Q: What does GW (G0W0@r2SCAN) give for monoclinic Si2O3(OH)2 in C2 (start: r²SCAN)?
A: The theoretical bandgap energy is 9.61 eV.